| Compound | System | Theory | Remark | Result |
|---|---|---|---|---|
| T-phase (P42/nmc) HfO2 (001) film with 6 layers of metal ions and vacuum on both sides | indexed on a 3.6 × 3.6 × 5.2 Å cell, with 2 × (O replaced by 2 F) on each face per 25 Å² cell | PBEsol on r2SCAN+rVV10 geometries | not checked against measurements; the bare film is only metastable; it may have no barrier to the lower form; only metastable | energy of the exchange reaction between the bare film and HF, evolving H2O, per O replaced by 2 F (negative if exothermic) -1.742 eV |
| slab model of the orthorhombic Pca21 Hf0.5Zr0.5O2 (001) surface (free-standing, 3 cation layers) | polar axis c, Hf and Zr in alternate planes, with 1 × (OH⁻ added on the positive face and H⁺ added on the negative face) per 26 Å² cell | r2SCAN on r2SCAN+rVV10 geometries | not checked against measurements; the bare film is only metastable | ΔE per surface charge pair added by H2O uptake, vs. the bare slab (negative if favorable) -3.368 eV |
| slab model of the orthorhombic Pbcn ZrO2 (011) surface (free-standing, 8 cation layers) | indexed on a 5.0 × 5.6 × 5.2 Å cell, with 2 H2O taken up on each face per 38 Å² cell | LDA on r2SCAN+rVV10 geometries | the same calculation in r2SCAN+rVV10 missed its lab check; the Pbcn crystal isn't quite a minimum; the bare film is only metastable; it may have no barrier to the lower form; only metastable | ΔE_ads per H2O vs. the bare slab (exothermic if negative) -1.727 eV |